DFT results

amorphous-phase TeO$_2$, reaction Te-O + NH3 → Te-NH2 + H-O of one molecule with one Te-O bond, scission of a representative 2.03 Å bond, with 4 O around the attacked tellurium and 2 Te subtending 123° at the leaving oxygen
functional: r²SCAN+rVV10
remark: a learned potential made the glass; the attacked bond doesn't fully break
transition-state ΔZPE with respect to the free molecule and the bare glass: 0.00 eV

F-terminated Si(100)-(2×1) (one F per dimer atom), etch step (*Si)2(*SiF)SiF → the surface without it + SiF2(g) (SiF2 leaving, with its neighbour's F; doped with As; As in place of a subsurface Si, two bonds from the site), supercell cross-section 1.18 nm²
functional: RPBE//r²SCAN+rVV10
remark: r2SCAN+rVV10 missed its lab check on desorption; a state is metallic, and so sensitive to the k-mesh; for the first to leave a perfect terrace; for very heavy doping, and the dopant's effect is uncertain by about 0.1 eV
reaction energy (products separated): 3.14 eV

tungsten trioxide (WO$_3$) in P2$_1$/c, #14, $\mathrm{Sc_{W}}$ center, under the most favourable growth conditions for the dopant, Δμ_Sc = -8.23 eV and Δμ_W = -5.96 eV relative to the elemental phases
functional: r²SCAN with HSE06 band edges
remark: not checked against measurements
defect formation energy ΔH$_D$,q (q = +2, E$_F$ = E$_V$): 2.54 eV
defect formation energy ΔH$_D$,q (q = +1, E$_F$ = E$_V$): 3.44 eV
defect formation energy ΔH$_D$,q (q = 0, E$_F$ = E$_V$): 4.46 eV
defect formation energy ΔH$_D$,q (q = -3, E$_F$ = E$_V$): 8.84 eV

amorphous In-Ga-Zn-O (In:Ga:Zn = 2:3:1), O atom (neighbours Ga at 1.91 Å (which has 5 O), Zn at 1.95 Å (4 O), Zn at 1.98 Å (4 O), In at 2.20 Å (6 O)), quenched structure 3, no defects, broadening of 1 eV, energy axis shifted so the ZnO peak matches experiment
functional: r²SCAN with half a core hole
remark: such values missed their lab check; a learned potential made the glass
O K-edge onset energy (σ = 0.25 Mb): 532.67 eV
intensity-weighted mean energy of the O K-edge absorption (528–548 eV): 538.96 eV
energy position of peak 1 of 2 in the O K-edge X-ray absorption near-edge structure: 535.6 eV
O K-edge photoabsorption peak location (no. 2 of 2): 537.9 eV

interstitial H in amorphous In-Ga-Mg-O with an In:Ga:Mg atomic ratio of 1:1:1, per-site values, averaged
functional: HISS + transition-state theory with r²SCAN prefactors
remark: a learned potential made the glass; not checked against measurements
log10 of the intersite proton jump rate in Hz at 100 °C, lowest-barrier hop between O sites, charge state +1: 3.6
log10 of the intersite proton jump rate in Hz at 250 °C, lowest-barrier hop between O sites, charge state +1: 6.3
log10 of the intersite proton jump rate in Hz at 400 °C, lowest-barrier hop between O sites, charge state +1: 7.8

disilicon dinitride oxide (Si$_2$N$_2$O) in Cmc2$_1$, #36, ($\mathrm{F_{O}}$–$\mathrm{P_{Si}}$) defect complex, charge -1, spin 1/2, about C1 symmetry, nucleus: Si with 1 O at 1.62 Å, 3 N at 1.71 to 1.74 Å and 1 P at 2.49 Å, 2.49 Å from the atom with the most spin
functional: PBEsol on HSE06 geometries
remark: this charge is never the stable one
spin density integrated over the atom's Voronoi cell: 0.088 electrons

NbC in Fm-3m, Li migration by the vacancy mechanism, on Nb's site, paired with a vacancy of Nb
functional: PBEsol on r²SCAN geometries
remark: the same calculation in r2SCAN missed its lab check; the ideal crystal is unstable in this method; may not be converged with the cell's size
diffusion activation energy at constant vacancy concentration: 4.84 eV

(100)-oriented TiN with 8.4 × 10¹⁴ oxygen atoms/cm² added to its bare surface, recoil ejection of N from the surface, primary knock-on atom N, 2.26 Å deeper than the outermost atom, 3 N–Ti bonds to the slab, directed along the normal toward vacuum, 0.71 nm² cell, 0 K
functional: r²SCAN molecular dynamics
remark: not checked against measurements; from the kinematics of one elastic head-on hit from behind, so not a sputtering threshold
incident He ion energy E$_i$ at which T$_{max}$ reaches the recoil threshold: 14.3 eV
incident Ne ion energy E$_i$ at which T$_{max}$ reaches the recoil threshold: 10.2 eV
incident Ar ion energy E$_i$ at which T$_{max}$ reaches the recoil threshold: 12.8 eV
incident Kr ion energy E$_i$ at which T$_{max}$ reaches the recoil threshold: 20.1 eV
incident Xe ion energy E$_i$ at which T$_{max}$ reaches the recoil threshold: 28.3 eV
minimum electron kinetic energy needed to reach the recoil threshold: 59.5 keV

reaction IrCp(CO)2* + O* → IrCp(CO)* + CO2* on Ir(111) precovered with 7.4 O per nm², cell cross-section 1.61 nm^2
functional: rev-vdW-DF2
remark: the barrier may be far too high, as the path may not begin at the reactant's lowest pose
length of the breaking Ir-C bond in the transition state: 2.12 Å
length of the forming C-O bond in the transition state: 1.98 Å
magnitude of the imaginary vibrational wavenumber at the saddle point, slab kept rigid: 370 1/cm
net atomic Bader charges summed over the adsorbate in the transition state: -0.27 e
ZPE correction to E$_a$,fwd: -0.03 eV

additional Br atom in a-Ru$_{50}$Ta$_{50}$, in one cell, at the highest saddle of the easiest endless path, with nearby atoms Ru 2.36, Ru 2.42, Ta 2.54, Ta 2.54, Ta 2.61, Ta 2.64 Å away, without zero-point energy
functional: RPBE on rescaled r²SCAN geometries
remark: not checked against measurements; for H in metallic glasses such barriers are mostly above the measured ones; a learned potential made the glass
E$_a$,perm (per atom, vs. Br$_2$ gas): 4.59 eV

wurtzite GaN in P63mc, Be on Ga's site next to Sc on Ga's site, net spin 1 μB at charge 0 and 0 μB at charge -1
functional: DD-r²SCAN
charge-state transition level (0/−) referenced to the VBM: 0.80 eV
charge-state transition level (0/−) under the CBM: 2.89 eV

the reaction AlHCl2* → AlHCl* + Cl* on Al/Cu-terminated η2-CuAl(001) (axes b < c < a)
functional: r²SCAN+rVV10//rev-vdW-DF2
remark: this method puts whole depositions too far uphill
reaction energy E$_{rxn}$, non-interacting separate adsorbates: 0.16 eV